DFT results

According to PBEsol+U, Ca2Cu4SeS3 in No. 8 (remark: doubtful: it includes the strain energy of another functional's geometry) has an energy of mixing from CaCu2S2 and CaCu2Se2 in the P-3m1 structure of 6.001 meV/atom.

According to PBEsol+U, Ca2Cu4Se3S in No. 8 (remark: doubtful: it includes the strain energy of another functional's geometry) has an energy of mixing from CaCu2S2 and CaCu2Se2 in the P-3m1 structure of 5.197 meV/atom.